DFT results

HSE06 hybrid DFT run on YZnGa (space group P63mc), at 8 GPa finished: V/N = 19 Å3/atom
PET-OMAD-S (machine-learned potential) run on AuInSe2 (space group R-3m) finished: V/N = 27 Å3/atom
r2SCAN meta-GGA run on Gd3RbK2S6 (space group C2/m) finished: V/N = 27 Å3/atom
HSE06 hybrid DFT run on Cu2GeS3 (space group Imm2) finished: V/N = 19 Å3/atom
r2SCAN meta-GGA run on cubic Nb6IrPt (space group Pm-3) finished: V/N = 17 Å3/atom
SevenNet-l3i5 (machine-learned potential) run on orthorhombic Pb4SnS3Se2 (space group Imm2) finished: V/N = 28 Å3/atom
DFT (PBEsol) run on orthorhombic Na4Cu2PSb (space group Amm2) finished: V/N = 22 Å3/atom
PET-OMat-S (machine-learned potential) run on rhombohedral Mo2Ru4AgAl (space group R-3m), -2.4% strain applied along the [0001] axis finished: V/N = 15 Å3/atom